Calculations on N-decorated O vacancy near the interface of amorphous HfO2 on amorphous SiO2 (a-SiO2 side of interface 1, d = 0.8 Å) with HSE06 (remark: one site in one model; a nearby site is lower; a lower state of another sort isn't counted; not checked against measurements) yield an E_b(N) at E_F = E_V of a-HfO2 (vs. free N atom, E_b > 0 means bound) of 1.76 eV.

With r²SCAN, we obtain for an O vacancy with added N near the interface of amorphous Al2O3 on amorphous InGaZn4O7 (6.4 Å into the amorphous InGaZn4O7 from interface 1) (remark: one site in one model; a lower structure may be missing; the passivant doesn't stay bonded at the defect; a nearby site is lower; a lower state of another sort isn't counted; includes a wider rearrangement of the stack; not checked against measurements) an E_b(N) at E_F = E_V of a-InGaZn4O7 (vs. free N atom, E_b > 0 means bound) of 3.49 eV.

With r²SCAN, we obtain for a vacancy on an O site with N incorporated, near the interface of Al2O3 on 4H-SiC(0001) (a-Al2O3, 0.8 Å from interface 1 with the Si-terminated (0001) face of 4H-SiC) (remark: one site in one model; a lower structure may be missing; not checked against measurements) a N binding energy E_b (vs. free atom, positive = bound, E_F at the 4H-SiC VBM) of 4.56 eV.